DFT results

CsCl-type CoSc; GGA-PBE; net magnetic moment μ: 0.00 Bohr magnetons per atom
NpRbCs₂O₅ (#123); r2SCAN meta-GGA; formation enthalpy: -2.36 eV per atom
sodium lanthanum sulfide (#166); HSE06 hybrid DFT; calculated bandgap: 3.33 eV
cobaltite (cobalt sulfarsenide); r2SCAN meta-GGA; mass per unit volume: 6.41 g/cm3; ΔE vs. competing phases: 6 meV per atom; energy of cohesion: 3.99 eV per atom [observed: density 6.335 g/cm³ (cobaltite, X-ray density)]
FeCs₃Br₅ (#140); GGA-PBE; volume: 42.1 A^3/atom
InV₃ (#194); GGA-PBE; formation enthalpy: 0.15 eV per atom
InMnCl₃ (#221); r2SCAN meta-GGA; net magnetic moment μ: 0.00 Bohr magnetons per atom
La2GeI2 (Pnma); r2SCAN+rVV10; calculated bandgap: 0.00 eV